Calculated properties

- ZrSiC2 [P63mc], -2% biaxial strain in the (10-10) plane: DFT (PBEsol) (remark: doubtful: the k-points may have missed a band edge, or a crossing of bands) hole mass (harmonic mean over directions) 0.272 m_e
- orthorhombic Pb₂ZrSiO₆ [Amm2]: DFT (r2SCAN) hole mass (harmonic mean over directions) 0.502 m_e
- trigonal AlNO₄ [P3₁21], +4.5% shear, axes [0001] and [11̄00]: GLLB-SC (remark: doubtful) hole mass (harmonic mean over directions) 5.936 m_e
- tetragonal CsGeI₂Br [P4/mmm]: DFT (PBEsol) (remark: doubtful: the gap is so narrow that the bands may be inverted) hole mass (harmonic mean over directions) 0.033 m_e
- rhombohedral lead hafnium titanium oxide (Pb₂HfTiO₆) [R3m], biaxially strained by +1% in the (112̄0) plane: GLLB-SC hole mass (harmonic mean over directions) 0.729 m_e
- monoclinic scandium indium aluminum nitride (Sc₃In₃AlN₇) [Cm], biaxially strained by +3% in the (001) plane: DFT (r2SCAN) (remark: doubtful) hole mass (harmonic mean over directions) 0.808 m_e, energy relative to the unstrained cell 26.46 meV/atom
- trigonal tungsten molybdenum oxide (W₂MoO₉) [P3̄m1]: DFT (r2SCAN) (remark: doubtful) hole mass (harmonic mean over directions) 1.679 m_e
- monoclinic yttrium scandium tantalum oxide (YScTa₂O₈) [P2], biaxially strained by +0.5% in the (001) plane: DFT (LDA) hole mass (harmonic mean over directions) 2.117 m_e, energy relative to the unstrained cell 0.422 meV/atom, mean in-plane stress, positive in tension 1.188 GPa